How well do first-principles methods describe CaPdBN (P4/nmm)?

### Lattice constant c
| source | value | notes |
|---|---|---|
| r2SCAN meta-GGA | 7.608 Å | calculated |
| measured | 7.609 Å | tetragonal |

### Lattice constant a
| source | value | notes |
|---|---|---|
| r2SCAN meta-GGA | 3.766 Å | calculated |
| measured | 3.774 Å | tetragonal |